[r2SCAN+rVV10] Cs3GaS3 in C2/m: average electron effective mass = 0.37 m_0
[r²SCAN] trigonal CrPtGdO6 in #163: net magnetization = 0.85 T, spin polarization at the Fermi level = 100 %
[r2SCAN+rVV10] orthorhombic C16H20S2 in #20: average electron effective mass = 3.40 m_0
[r²SCAN] rhombohedral Au3Pd3Y2 in #155: intensity reflection coefficient at 450 nm = 46 %, intensity reflection coefficient at 550 nm = 51 %, intensity reflection coefficient at 633 nm = 51 %, intensity reflection coefficient at 650 nm = 51 %
[r²SCAN] tetragonal Ga4ZnRh3La2 in #115: intensity reflection coefficient at 450 nm = 55 %, intensity reflection coefficient at 550 nm = 59 %, intensity reflection coefficient at 633 nm = 57 %, intensity reflection coefficient at 650 nm = 57 %
[r²SCAN] tetragonal InIr5Sc2B2 in #127: density of states at the Fermi level = 0.14 per eV per atom
[r²SCAN] tetragonal Ni4ZrGe2 in #136: 4p orbital population per Ge atom (occupied states) = 3.2, normalized first moment of the occupied Ge 4p projected density of states about E_F = -4.11 eV
[r²SCAN] monoclinic Sn3Ti4Hf2N3 in #15: calculated SOC-corrected band gap = 0.00 eV
[r²SCAN] tetragonal Rh4ZrSr2Sb3 in #115: lightness (L*) = 71, CIE 1976 a* coordinate = 4, color parameter b* = -6, CIE 1976 a,b chroma = 7
[r²SCAN] orthorhombic Au2Sc5Si2 in #64: abs. cross section per particle volume (small sphere in water, 400–700 nm) = 20 μm²/μm³, abs. cross section per particle volume (small sphere in water, 700–1350 nm) = 6.6 μm²/μm³
[r²SCAN] orthorhombic In4PtYb in #63: lightness (L*) = 84, CIE 1976 a* coordinate = -1, color parameter b* = 1, CIE 1976 a,b chroma = 1
[r²SCAN] monoclinic Ga2AuPd in #12: magnitude of the Ga quadrupole coupling constant = 21.7 MHz, highest pure quadrupole resonance frequency of gallium = 10.9 MHz
[r²SCAN] rhombohedral ScY3S6 in #148: shear modulus = 27.2 GPa, elastic modulus (E) = 72.5 GPa, transverse contraction ratio = 0.33, calculated density = 3.41 g/cc, B = 72.4 GPa, universal anisotropy index (5G_V/G_R + K_V/K_R − 6) = 0.26
[r²SCAN] cubic In12NiSc4 in #229: Im ε_inter at ħω = 0.5 eV = 115, Im ε_inter at ħω = 0.75 eV = 75, Im ε_inter at ħω = 1 eV = 52, Im ε_inter at ħω = 1.25 eV = 37, Im ε_inter at ħω = 1.5 eV = 33, Im ε_inter at ħω = 2 eV = 27
[r2SCAN+U] tetragonal Ti2Cu2La2Ba2O11 in #123: energy above the hull (EAH) = 0.0 meV per atom, calculated density = 6.42 g/cc
[r²SCAN] Nb2Ni3Si in P63/mmc: elastic stiffness C11 = 380 GPa, elastic stiffness C12 = 130 GPa, elastic stiffness C13 = 146 GPa, elastic stiffness C33 = 403 GPa, elastic stiffness C44 = 113 GPa